Calculated properties

crystal	space group	system	method	remark	result
rhombohedral Mn2MoRu4Zr	R-3m, #166	-	PET-OMat-S (machine-learned potential)	-	elastic stiffness coefficient c44 61.11 GPa
marcasite FeTe2	-	-	DFT (PBEsol)	doubtful	DOS near E_F (about ±0.2 eV) 0.112 states/eV per atom
rhombohedral C2HfZr	R-3m, #166	shear strain of +3.38% between the [1-100] and [11-20] directions	DFT (PBE)	-	DOS near E_F (about ±0.2 eV) 0.149 states/eV per atom; strain energy 7.950 meV atom⁻¹; stress in shear 5.817 GPa
zinc-blende BiIn	-	-	DFT (PBEsol)	doubtful	DOS near E_F (about ±0.2 eV) 0.099 states/eV per atom; energy relative to the P4/nmm phase 65.67 meV atom⁻¹
trigonal CuFeOTe	P3m1, #156	-	DFT (PBE)	not the ground state	E_f -0.3 eV per atom
monoclinic O4SiTi	C2, #5	uniaxially strained by +3% along [001]	DFT (r2SCAN)	-	strain energy 2.401 meV atom⁻¹; uniaxial stress σ (positive in tension) 0.992 GPa
orthorhombic BaO6PbSrTi	Pmm2, #25	-	DFT (r2SCAN)	-	E_f -2.6 eV per atom
rhombohedral AgGaOSe	R3m, #160	constrained to the AgGaOS lattice	DFT (LDA)	-	DOS near E_F (about ±0.2 eV) 0.217 states/eV per atom
MgB2Br8	P-3m1	-	PET-OMat-S+D3(BJ) (machine-learned potential)	without LO-TO splitting	highest Γ-point phonon frequency 630 1/cm
hcp Cd	P6_3/mmc, #194	at 2 gigapascals	WC	-	basal-plane ρλ 12.57 10⁻¹⁶ Ω m²; out-of-plane (c-axis) ρλ product 10.38 10⁻¹⁶ Ω m²
orthorhombic Mn2S3Zn	Immm, #71	uniaxially strained by +4.5% along [001]	MACE-MPA-0 (machine-learned potential)	not the ground state	atomic volume 17 Å³/atom
trigonal C2Cs2Pt	P-3m1, #164	-	DFT (PBE)	-	E_f -0.1 eV per atom
trigonal BiMnPdSb	P3m1, #156	-	DFT (PBE)	-	DOS near E_F (about ±0.4 eV) 0.560 states/eV per atom; maximum atom-resolved spin moment 3.915 μB
orthorhombic AlBGaP3	C222_1, #20	-	DFT (PBE)	-	atomic volume 17 Å³/atom
trigonal AsO6PbSb	P312, #149	(0001) in-plane biaxial strain of -1%	PET-MAD-S 1.6 (machine-learned potential)	-	strain energy 2.650 meV atom⁻¹; half-trace of the in-plane stress tensor (compression negative) -3.108 GPa
V2S5	I4/mmm	-	DFT (LDA)	doubtful: it includes the strain energy of another functional's geometry	E_f -0.4 eV per atom